Computed values

RPBE//r2SCAN+rVV10 run on TiN(111), with a full layer of NH in the places of the next N, tricarbonyl(trimethylenemethane)ruthenium adsorbed, 0.93 nm² cell (remark: not checked against measurements) finished: E_ads of the molecule (negative = bound) = 0.29 eV
transition-state theory on rev-vdW-DF2//r2SCAN+rVV10 run on non-crystalline HfO2 with 6.7 surface OH groups per square nanometer, H2O adsorbed on a full inhibitor layer of iodoethane (bound by EtI → C2H5* + I*; 1.7 per nm²), A = 1.19 nm², P = 10 Pa (remark: r2SCAN+rVV10 missed its lab check on layers' densities and losses; one patch of a glass that a learned potential made) finished: log₁₀ of the equilibrium fractional surface coverage of the undissociated molecule at 250 °C, reactions excluded = -5.9
r2SCAN+rVV10 run on Ru (0001), bare, tricarbonyl(trimethylenemethane)ruthenium adsorbed on a full inhibitor layer of CF3C2H4SH (bound by CF3C2H4SH → C3H4SF3* + ½ H2; 5.7 per nm²), A = 1.57 nm² per cell finished: d(C_mol···F_inh), shortest = 3.06 Å, precursor Ru height above the top non-hydrogen atom of the undisturbed layer = 4.1 Å, Bader net charge of the adsorbate = 0.03 e
ωB97M-V//r2SCAN+rVV10 run on amorphous SiO2 surface with a Si-CH3 density of 4.1 nm⁻², bis(cyclopentadienyl)ruthenium adsorbed, A = 1.45 nm² per cell (remark: not checked against measurements; one patch of a glass that a learned potential made; the slab may have a lower form) finished: E_ads of the molecule (negative = bound) = -0.62 eV
transition-state theory on optB88-vdW//r2SCAN+rVV10 run on W (110), bare, reaction C4H9S* + NH3 → BuSH + NH2* at a full inhibitor layer of butanethiol (bound by BuSH → C4H9S* + ½ H2; 6.1 per nm²), A = 1.48 nm², P = 10 Pa (remark: r2SCAN+rVV10 missed its lab check on layers' densities and losses; includes a rearrangement of the surface) finished: Arrhenius activation energy E_a with the adsorbed state as initial state, T = 250 °C = 1.21 eV, lg(k/s⁻¹) for the reaction starting from the adsorbed state, 250 °C = 1.5
transition-state theory on r2SCAN+rVV10 run on Cu (111), bare, reaction [C4H9S]* + AlEt3 → Et* + [C4H9S]AlEt2 (AlEt3 = triethylaluminium) at a full inhibitor layer of butanethiol (bound by BuSH → C4H9S* + ½ H2; 6.1 per nm²), A = 1.48 nm², P = 10 Pa (remark: not checked against measurements; a surface atom is drawn up, over an unknown barrier; with estimated vibrations) finished: E_a for desorption of the gaseous product (Arrhenius, 250 °C) = 0.69 eV, log10 of the pre-exponential factor for product desorption in s⁻¹ at 250 °C = 18.5, log10[k_des(product) (s⁻¹)] at 250 °C = 11.8